Within r²SCAN, monoclinic Cs3 Cu1 Se4 Si1 (Cm, No. 8) is found to have a theoretical band-gap energy of 1.94 eV.
monoclinic Al2 Ga3 In3 Mg8 N16 Sr4 (Cm, No. 8) was studied in HSE, where its theoretical band-gap energy equals 1.73 eV.
Within HSE, norbergite-type Al3BO6 is found to have a theoretical band-gap energy of 7.62 eV.
hexagonal Ba2 Sn1 (P63/mmc, No. 194) was studied in HSE, where its theoretical band-gap energy equals 0.00 eV.
Within HSE, alpha-gallia is found to have a theoretical band-gap energy of 4.64 eV. Measurements on it find a band gap of 5.1 eV (α, corundum).
cubic O8 Sn6 Ti1 (F-43m, No. 216) was studied in r²SCAN, where its theoretical band-gap energy equals 2.07 eV.
Ra2SiO4 (C2/m) was studied in DD-RSH-CAM with spin-orbit coupling, where its theoretical band-gap energy equals 6.96 eV.
trigonal Hg1 Mn2 S3 (P3m1, No. 156) was studied in HSE, where its theoretical band-gap energy equals 1.58 eV.
Ba2RuC18H18Cl6 (P-3) was studied in HSE, where its theoretical band-gap energy equals 3.29 eV.
tetragonal Ag2 Be17 S18 (P-4m2, No. 115) was studied in HSE, where its theoretical band-gap energy equals 1.84 eV.
Within HSE, cubic Re3 Ru1 W4 (Im-3m, No. 229) is found to have a theoretical band-gap energy of 0.00 eV.
triclinic Ca1 Co2 Ru4 Sb7 Ta3 Ti1 V2 (P1, No. 1) was studied in HSE, where its theoretical band-gap energy equals 0.33 eV.
Within r²SCAN, tetragonal Ru3 Sc2 Zr1 (P4/mmm, No. 123) is found to have a theoretical band-gap energy of 0.00 eV.
Within r²SCAN, rhombohedral Li4 S8 Ti3 (R-3m, No. 166) is found to have a theoretical band-gap energy of 0.27 eV.
Within r²SCAN, orthorhombic Al1 O4 Rb5 (Pbca, No. 61) is found to have a theoretical band-gap energy of 1.95 eV.
monoclinic As3 Ca1 Ga1 Si1 (Cc, No. 9) was studied in HSE, where its theoretical band-gap energy equals 1.82 eV.
tetragonal Cl8 Rb2 Sn4 Te1 (I4/m, No. 87) was studied in HSEsol, where its theoretical band-gap energy equals 2.76 eV.
trigonal Nd1 O1 Si3 (P-3m1, No. 164) was studied in HSE (remark: 4f levels left out), where its theoretical band-gap energy equals 1.07 eV.
Within HSE, tetragonal Al1 Li1 N4 V1 Y1 (I-4, No. 82) is found to have a theoretical band-gap energy of 3.45 eV.
Within HSE, monoclinic Br1 H1 Si1 (P21/m, No. 11) is found to have a theoretical band-gap energy of 3.01 eV.
orthorhombic O4 Sc3 (Cmcm, No. 63) was studied in GGA-PBEsol, where its theoretical band-gap energy equals 0.00 eV.
Within G0W0 with spin-orbit coupling, HfNbONS2 (R3m) is found to have a theoretical band-gap energy of 1.62 eV.
monoclinic In10 Sn3 Te19 Tl2 (C2, No. 5) was studied in r²SCAN+rVV10, where its theoretical band-gap energy equals 1.20 eV.
tetragonal Ag3 Ge4 Li5 Mg4 Te16 (P-4, No. 81) was studied in HSE, where its theoretical band-gap energy equals 1.61 eV.